Simulation summary

TiC (100), bare, reaction RuO4 → RuO3* + O*, 1.21 nm² cell by r2SCAN+rVV10 (remark: a structure isn't fully relaxed) => Ru–O separation at the saddle point for the bond that breaks 2.07 Å, lower bound on the imaginary frequency of the transition state 467 cm⁻¹, ZPE contribution to the energy of the transition state measured from the separated reactants -0.01 eV
α-cristobalite SiO2(101) surface with 4.9 OCH3 groups per nm², reaction Ru(tmm)(CO)3 → Ru(tmm)(CO)2* + CO (Ru(tmm)(CO)3 = tricarbonyl(trimethylenemethane)ruthenium), 1.63 nm² cell by r2SCAN+rVV10 => d_TS(Ru–O) of the bond formed in the reaction 2.70 Å, Ru–C separation at the saddle point for the bond that breaks 2.72 Å, lower bound on the imaginary frequency of the transition state 110 cm⁻¹, ZPE contribution to the energy of the transition state measured from the separated reactants -0.03 eV
wurtzite-type CoO(0001) surface with a bridging OH coverage of 5.7 nm⁻² (model of the native oxide of Co), reaction RuCpEt(CO)2 → Ru(C5H5)Et(CO)* + CO (RuCpEt(CO)2 = dicarbonyl(cyclopentadienyl)(ethyl)ruthenium), 1.40 nm² cell by r2SCAN+rVV10 => d_TS(Ru–O) of the bond formed in the reaction 2.21 Å, Ru–C separation at the saddle point for the bond that breaks 2.47 Å, lower bound on the imaginary frequency of the transition state 143 cm⁻¹